DFT results

| Compound | Space group | Case | Method | Result |
|---|---|---|---|---|
| strontium orthostannate | P4_2/ncm | biaxially strained by +1.2% in the (001) plane | PBEsol | reciprocal of the direction-averaged inverse hole effective mass 8.872 m0; strain energy 2.098 meV per atom; average in-plane stress (σ_xx + σ_yy)/2 (tensile > 0) 2.030 GPa |
| Ag1 Au1 Co1 In1 | I-4m2 | pressure: 3 GPa | AM05 | density of states N(E) averaged over approximately E_F ± 0.4 eV 0.802 states/eV per atom; largest single-site spin moment (m_max) 1.123 Bohr magnetons |